| Compound | Symmetry | Functional | Theoretical band-gap energy [eV] |
|---|---|---|---|
| triclinic TiSi₂O₆ | P1̄, triclinic | r2SCAN | 3.70 |
| triclinic magnesium gallium sulfide Mg₁₁Ga₁₈S₃₆ | P1, triclinic | HSE06 | 3.64 |
| tetragonal In₃CdMgCu₃Si₄S₁₆ | P4̄, tetragonal | HSE06 | 2.73 |
| RuIrGa2 | P4/mmm | r2SCAN | 0.00 |
| NaCuO | I4/mmm | DD-r2SCANH with spin-orbit coupling | 3.33 |
| cubic Al₆Mg₄OS₁₂ | I4̄3m, cubic | HSE06 | 2.78 |
| monoclinic gadolinium manganese oxide Gd₂Mn₂O₇ | P2₁, monoclinic | HSE06 | 2.41 |
| monoclinic beryllium selenide Be₈Se₉ | C2, monoclinic | HSE06 | 2.12 |
| monoclinic Sr₂Cd₂Bi₃ intermetallic | C2/m, monoclinic | HSE06 with spin-orbit coupling | 0.00 |
| tetragonal thallium cadmium fluoride TlCdF₃ | P4/nmm, tetragonal | HSE06 | 3.92 |
| MoO(AsO4) | P4/n | r2SCAN+U | 2.64 |
| triclinic gadolinium zirconium niobium oxide GdZr₆NbO₁₆ | P1, triclinic | HSE06 | 4.88 |